Computed values

formula; space group; system; theory; remark; result
Gd2Sn2O7; Fd-3m; Gd migration by the vacancy mechanism, charge: 3, path: the easiest; HSE06 on a learned potential's paths; -; migration barrier E_m 2.79 eV
SiO2; -; F migration by the interstitial mechanism, α-quartz, charge -1; RPA+ on HSE06's orbitals; this method missed its lab check; migration barrier along [0 0 1] 0.28 eV
GaAs; -; Ti migration by the interstitial mechanism, zinc-blende, charge +2, unpaired electrons: 2; r²SCAN; -; E_m (3D) 1.32 eV
cubic cobalt disilicide; #225; vacancy-mediated tantalum diffusion on the cobalt sublattice, fluorite-type; r²SCAN; -; "E_m (3D) 2.75 eV; energy at the top of the highest solute-atom jump 2.26 eV"
triclinic CaSi₂O₅; #2; vacancy-mediated calcium self-diffusion, ion charge: 2, path: the easiest; r2SCAN on a learned potential's paths; -; migration barrier E_m 3.18 eV
hafnium silicate; -; vacancy-mediated nitrogen diffusion on the oxygen sublattice, zircon-type, q=-1; RPA+ on HSE06's orbitals; "At the highest saddle the closed shell isn't the lowest electronic state; this method missed its lab check"; migration barrier along [0 1 0] 4.11 eV
SiGe; -; Au migration by the interstitial mechanism, ordered zinc-blende, charge +1; RPA+ on r2SCAN's orbitals; -; E_m (3D) 0.32 eV
ruthenium; -; vacancy-mediated tantalum diffusion on the ruthenium sublattice; r²SCAN; -; "E_m (3D) 2.40 eV; energy at the top of the highest solute-atom jump 1.17 eV; diffusivity activation energy E_A 5.13 eV; formation energy ΔE_f per vacancy 2.89 eV; solute–vacancy pair binding energy (negative = repulsive) 0.15 eV"